With RPBE, we obtain for Au_3 adsorbed on the (2×2) O(hcp)/Ru(0001) surface at 0.25 ML O coverage (lowest-energy isomer identified, without surface reaction) (remark: the same calculation in r2SCAN+rVV10 missed its lab check) an Eb = [n E_adatom/slab − E_cluster/slab − (n − 1) E_slab]/n of 0.07 eV, an E_detach (one atom to an isolated adatom) of 0.23 eV, an E_form per atom (vs. bulk metal) of 0.25 eV and a cluster binding energy per atom with respect to atoms in vacuum (> 0 if bound) of 2.21 eV.
Calculations on O on C's site at the coherent twin boundary on (111) in SiC (F-43m) (a rotation twin, charge 0) with PBEsol on r²SCAN geometries (remark: not checked against measurements; the charge may not stay on the guest; a lower structure may be missing) yield a segregation energy at the site closest to the fault plane (negative = bound) of 0.633 eV and a segregation energy at the lowest-energy site near the fault (negative = bound) of 0.091 eV.